Calculated properties

AuAlO2 (#33) / AM05 (remark: doubtful: it relaxed to a cell whose proportions differ from the given one's by over 8%) / energy of formation -1.62 eV/atom
scheelite-type SrMoO4 / r2SCAN+D3(BJ)-ATM / energy of formation -2.79 eV/atom; vs lab value: formation enthalpy -1544 kJ/mol, or -2.667 eV/atom